First-principles data

Calculations on Y4AlGe8 (#25) with r2SCAN yield a resistivity times mean free path along worst axis of 101 ×10⁻¹⁶ Ω m².
Calculations on Ir3Bi2S2 (C2/m) with r2SCAN yield a resistivity times mean free path along worst axis of 37.6 ×10⁻¹⁶ Ω m².
Calculations on Fe2RhCu (#123) with r2SCAN yield a resistivity times mean free path along worst axis of 8.89 ×10⁻¹⁶ Ω m² and a spin polarisation of current of 41 %.
With r2SCAN, we obtain for HfAgAu6 (#12) a resistivity times mean free path along worst axis of 17.8 ×10⁻¹⁶ Ω m².
With r2SCAN, we obtain for MgAu5 (P-62m) a resistivity times mean free path along worst axis of 11.4 ×10⁻¹⁶ Ω m².
Calculations on Hf2RuSi2 (#71) with r2SCAN yield a resistivity times mean free path along worst axis of 29.2 ×10⁻¹⁶ Ω m².
Calculations on CoNi5Pd2 (#71) with r2SCAN yield a resistivity times mean free path along worst axis of 14.1 ×10⁻¹⁶ Ω m² and a spin polarisation of current of 47 %.
Calculations on Rh4InSb3 (#6) with r2SCAN yield a resistivity times mean free path along worst axis of 61.2 ×10⁻¹⁶ Ω m².
With r2SCAN, we obtain for Ca2Ir4GaP3 (P-4m2) a resistivity times mean free path along worst axis of 66.8 ×10⁻¹⁶ Ω m².
With r2SCAN, we obtain for Sc4CuAl3 (#123) a resistivity times mean free path along worst axis of 19.1 ×10⁻¹⁶ Ω m².
Calculations on Pd4Au7 (#2) with r2SCAN yield a resistivity times mean free path along worst axis of 14.3 ×10⁻¹⁶ Ω m².
Calculations on Sc6Co5 (Immm) with r2SCAN yield a resistivity times mean free path along worst axis of 51.0 ×10⁻¹⁶ Ω m².
With r2SCAN, we obtain for CrTi2S4 (#12) a resistivity times mean free path along worst axis of 78.9 ×10⁻¹⁶ Ω m².
With r2SCAN, we obtain for TiCrCu4Al2 (#123) a resistivity times mean free path along worst axis of 23.2 ×10⁻¹⁶ Ω m².
Calculations on Ca3Mg (P4/mmm) with r2SCAN yield a resistivity times mean free path along worst axis of 15.3 ×10⁻¹⁶ Ω m².
Calculations on NpPuN3 (#12) with r2SCAN yield a resistivity times mean free path along worst axis of 102 ×10⁻¹⁶ Ω m² and a spin polarisation of current of 100 %.
Calculations on Ca2Mg2Cu (#72) with r2SCAN yield a resistivity times mean free path along worst axis of 21.6 ×10⁻¹⁶ Ω m².
Calculations on Sr2Ag4Ga3Ge (#115) with r2SCAN yield a resistivity times mean free path along worst axis of 57.7 ×10⁻¹⁶ Ω m².
Calculations on Mg4Ga2Sn3 (P-1) with r2SCAN yield a resistivity times mean free path along worst axis of 16.6 ×10⁻¹⁶ Ω m².
Calculations on U3MnSb5 (#193) with r2SCAN yield a resistivity times mean free path along worst axis of 61.1 ×10⁻¹⁶ Ω m² and a spin polarisation of current of -67 %.
With r2SCAN+rVV10, we obtain for Na2Cr2VTe6 (#12) a resistivity times mean free path along worst axis of 642 ×10⁻¹⁶ Ω m² and a spin polarisation of current of 1 %.
With r2SCAN, we obtain for BaAu5Sn2 (Immm) a resistivity times mean free path along worst axis of 22.1 ×10⁻¹⁶ Ω m².
Calculations on LaTa2Fe9 (R-3m) with r2SCAN yield a resistivity times mean free path along worst axis of 20.3 ×10⁻¹⁶ Ω m² and a spin polarisation of current of 13 %.
With r2SCAN, we obtain for Sc2PtSi (#38) a resistivity times mean free path along worst axis of 77.6 ×10⁻¹⁶ Ω m².
Calculations on Ca2MgPt2 (Immm) with r2SCAN yield a resistivity times mean free path along worst axis of 20.5 ×10⁻¹⁶ Ω m².
With r2SCAN, we obtain for Mn6RhPt (P4/mmm) a resistivity times mean free path along worst axis of 24.7 ×10⁻¹⁶ Ω m² and a spin polarisation of current of -36 %.
With r2SCAN, we obtain for Sc6CO3N2 (#12) a resistivity times mean free path along worst axis of 16.4 ×10⁻¹⁶ Ω m².
With r2SCAN, we obtain for Ti5Sb (P-62m) a resistivity times mean free path along worst axis of 24.8 ×10⁻¹⁶ Ω m² and a spin polarisation of current of 11 %.
With r2SCAN, we obtain for ordered Ba0.25Sr0.75Al2 (#156) a resistivity times mean free path along worst axis of 23.7 ×10⁻¹⁶ Ω m².
With r2SCAN, we obtain for PrCrB4 (#55) a resistivity times mean free path along worst axis of 183 ×10⁻¹⁶ Ω m².
Calculations on Ni3Ge2 (#51) with r2SCAN yield a resistivity times mean free path along worst axis of 22.8 ×10⁻¹⁶ Ω m².
With r2SCAN, we obtain for Mg2In8Bi (#123) a resistivity times mean free path along worst axis of 13.0 ×10⁻¹⁶ Ω m².